r²SCAN predicts that RbNa2AuO2 (Pnnm) (at 300 K) has a κ_lat (a axis) of 1.9 W m-1 K-1, a lattice thermal conductivity along [010] of 1.8 W m-1 K-1 and a κph ∥ c of 2.2 W m-1 K-1.
r²SCAN gives GdAlO3 perovskite (600 K) a κph of 5.0 W m-1 K-1, a κL (isotopically pure) of 5.1 W m-1 K-1, a phonon thermal conductivity for a grain size of 100 nm of 3.9 W m-1 K-1, a phonon thermal diffusivity Dph of 1.4 mm²/s, a heat capacity at constant volume (Cv) of 3.67 MJ/(m³ K) and a mode-heat-capacity-weighted average anharmonic linewidth as a percentage of frequency of 3.9.
r2SCAN+rVV10 predicts that Zn2P2S6 (R-3) (300 K) has a κ_lat (a axis) of 1.6 W m-1 K-1, a lattice thermal conductivity along [010] of 1.6 W m-1 K-1 and a κph ∥ c of 1.2 W m-1 K-1.
r2SCAN+U predicts that MgMnTi2O6 (R3) (600 K) has a κph of 4.2 W m-1 K-1, a κL (isotopically pure) of 4.3 W m-1 K-1, a phonon thermal conductivity for a grain size of 100 nm of 3.4 W m-1 K-1, a phonon thermal diffusivity Dph of 1.2 mm²/s, a heat capacity at constant volume (Cv) of 3.62 MJ/(m³ K) and a mode-heat-capacity-weighted average anharmonic linewidth as a percentage of frequency of 5.0.